Computed values

We ran r²SCAN on BaIrZn2 in Cmcm and found that its partial DOS of Ba 5d states at E_F per eV and Ba atom is 0.92, its partial DOS of Ir 5d states at E_F per eV and Ir atom is 0.66 and its partial DOS of Zn 3d states at E_F per eV and Zn atom is 0.017.

We ran r²SCAN on La3RhSn3 in No. 12 (remark: metallic, and in good metals electrons carry most of the heat) and found that its ratio of bulk to shear moduli (K/G) is 2.47, its longitudinal wave velocity is 3.79 km/s, its shear wave velocity is 1.95 km/s, its mean sound speed is 2.18 km/s, its Debye temp. is 212 K and its minimum phonon thermal conductivity is 0.46 W/(m K).

We ran r²SCAN+rVV10 on CuI in P-3m1 and found that its valence-band separation E_v1 − E_v2 is 0.00 eV.

When TiCrFeGa in F-43m is calculated with r²SCAN, the ratio of bulk to shear moduli (K/G) is 1.44, the longitudinal wave velocity is 6.24 km/s, the shear wave velocity is 3.75 km/s, the mean sound speed is 4.14 km/s, the Debye temp. is 522 K and the minimum phonon thermal conductivity is 1.4 W/(m K).

We ran r²SCAN on Fe4Ge7Hf4 in No. 139 and found that its average atomic basin volume of hafnium from Bader analysis is 14.4 Å³, its average atomic basin volume of iron from Bader analysis is 11.8 Å³ and its average atomic basin volume of germanium from Bader analysis is 17.9 Å³.

When La2SnZn5 in No. 63 is calculated with r²SCAN, the mean imaginary part of the interband dielectric function from 800 to 2500 nm is 35.

We ran r²SCAN on Ge2Li3Na in No. 62 and found that its avg. Bader charge (Na) is 0.79 e, its avg. Bader charge (Li) is 0.85 e and its avg. Bader charge (Ge) is -1.67 e.

When Np2PbRb2Se6 in No. 12 is calculated with r²SCAN+rVV10, the energy offset ΔE to the next same-spin valence band is 0.10 eV.

When Ag3Ca6Pd in No. 11 is calculated with r²SCAN, the electron occupation of the 4d subshell per palladium atom is 9.7, the mean energy of the filled palladium 4d states measured from the Fermi level is -2.92 eV, the electron occupation of the 4d subshell per silver atom is 9.9 and the mean energy of the filled silver 4d states measured from the Fermi level is -5.17 eV.

We ran r²SCAN+rVV10 on Cs2GeHgS4 in No. 5 and found that its conduction-band effective mass at 5° from the normal to the (001) plane is 0.33 m_0, its electron effective mass m_e* at 5° from a is 0.74 m_0 and its m_e* along b is 0.89 m_0.

When NiInGaO4 in Imma is calculated with r²SCAN+U, the V_zz(Ni) is -0.44 ×10²¹ V/m², the electric field gradient asymmetry η at the nickel nucleus is 0.02, the Ni quadrupolar coupling constant C_Q (absolute value) is 1.74 MHz, the frequency of the uppermost Ni NQR line is 0.871 MHz, the V_zz(In) is -2.32 ×10²¹ V/m² and the electric field gradient asymmetry η at the indium nucleus is 0.99.

We ran r²SCAN on La3Cu4P4 in Immm and found that its plasma frequency is 2.62 eV, its r.m.s. Fermi speed is 3.26 ×10⁵ m/s, its ρ·λ is 26.3 ×10⁻¹⁶ Ω m², its smallest intraband plasma frequency is 2.28 eV, its max. plasma freq. is 2.96 eV and its resistivity–mean free path product along the best axis is 19.6 ×10⁻¹⁶ Ω m².

We ran r²SCAN+rVV10 on Br6CsScSr in No. 163 and found that its V/N is 40.5 Å^3/atom.

When F6HfIn2 in No. 164 is calculated with r²SCAN, the m*_DOS (electrons) is 1.1 m_0, the effective density of states for electrons at T = 300 K is 3e+19 cm^-3, the energy separation between the two lowest conduction bands is 2.23 eV, the valence-band hole effective mass is 0.34 m_0, the valence-band density-of-states effective mass is 0.51 m_0 and the effective DOS N_v (T = 300 K) is 9.2e+18 cm^-3.

We ran r²SCAN+U on IrLa2NiO6 in No. 2 and found that its electron occupation of the 5d subshell per lanthanum atom is 1.1, its normalized first moment of the occupied La 5d projected density of states about the VBM is -4.23 eV, its electron occupation of the 4f subshell per lanthanum atom is 0.2, its normalized first moment of the occupied La 4f projected density of states about the VBM is -3.17 eV, its electron occupation of the 3d subshell per nickel atom is 8.2 and its normalized first moment of the occupied Ni 3d projected density of states about the VBM is -3.84 eV.

We ran r²SCAN on Nb2Mn3Pt4 in C2/m and found that its first-neighbor distance r(Mn–Mn) is 2.69 Å, its nearest-neighbour Mn–Pt distance is 2.74 Å and its nearest-neighbour Nb–Pt distance is 2.74 Å.

We ran r²SCAN on V5S8 in P-1 and found that its elastic stiffness C45 is -4.5 GPa, its elastic stiffness C46 is 3.1 GPa and its elastic stiffness C56 is 4.5 GPa.

We ran r²SCAN on GaMg3Pt4 in No. 139 and found that its L* is 79, its a* (CIELAB colour) is 2, its CIE b* is 2 and its chroma C* is 3.

We ran r²SCAN on Cs2O16S5 in No. 4 and found that its nearest-neighbour S–O distance is 1.42 Å and its nearest-neighbour Cs–O distance is 3.11 Å.

When IrLiPa in No. 129 is calculated with r²SCAN, the first-neighbor distance r(Li–Li) is 2.72 Å and the nearest-neighbour Pa–Ir distance is 2.74 Å.

When AsLaNi2P in No. 129 is calculated with r²SCAN, the avg. Bader charge (La) is 1.56 e, the avg. Bader charge (Ni) is -0.09 e, the avg. Bader charge (As) is -0.46 e and the avg. Bader charge (P) is -0.92 e.

We ran r²SCAN+rVV10 shifted to the HSE06 gap on Cl6OsSr in No. 166 and found that its calculated excess of the optical onset over the energy gap is 0.12 eV, its direct absorption edge (α = 10 μm⁻¹) is 2.62 eV, its linear absorption coefficient (direct transitions, 589 nm) is 0.00 per μm and its theoretical maximum power conversion efficiency of a 0.5 μm thick solar cell from direct absorption is 15.7 %.

When Hf2N4NbSc in No. 10 is calculated with r²SCAN, the optical dielectric constant (real part, 633 nm) is -15 and the imaginary part of the dielectric function at 633 nm is 7.5.

We ran r²SCAN on Mn4Au2CN in P-3m1 and found that its net magnetic moment μ is 0.00 Bohr magnetons per atom.

When Al15Au3Cu2Y5 in No. 107 is calculated with r²SCAN, the hyperbolic window width is 0.00 eV and the mean imaginary part of the interband dielectric function from 800 to 2500 nm is 36.

When Ti2SnTaO8 in Cmmm is calculated with r²SCAN+U, the m*_DOS (electrons) is 20 m_0, the effective density of states for electrons at T = 300 K is 2.2e+21 cm^-3, the gap to the next-higher conduction band in the same spin channel is 0.00 eV, the valence-band hole effective mass is 6.4 m_0, the valence-band density-of-states effective mass is 11 m_0 and the effective DOS N_v (T = 300 K) is 9.3e+20 cm^-3.

We ran r²SCAN+rVV10 shifted to the HSE06 gap on C8H6F3N5O2 in No. 2 and found that its RI (long-wavelength limit) is 1.70, its high-frequency dielectric constant ε_∞ is 2.90, its refractive index at 589 nm is 1.74, its birefringence Δn at long wavelengths is 0.445, its birefringence at a wavelength of 589 nm is 0.499 and its Abbe number V_d is 24.

When Cd3Cl6Hg3P2 in No. 164 is calculated with r²SCAN+rVV10, the V/N is 26.0 Å^3/atom.

We ran r²SCAN+U on MnO6Sr2Ta in No. 14 and found that its elastic stiffness C46 is 9.1 GPa.

When Co6(P3O10)(P2O7)2 in P21/m is calculated with r²SCAN+U, the D(E_F) is 0.16 per eV per atom.

We ran r²SCAN on AgAlS2 (silver thioaluminate) in No. 156 and found that its elastic stiffness C11 is 136 GPa, its elastic stiffness C12 is 53.7 GPa, its elastic stiffness C13 is 49.6 GPa, its elastic stiffness C33 is 185 GPa, its elastic stiffness C44 is 19.7 GPa and its elastic stiffness C14 is -0.4 GPa.

We ran r²SCAN on CdGaO5Sb in No. 15 and found that its valence-band separation E_v1 − E_v2 is 0.04 eV.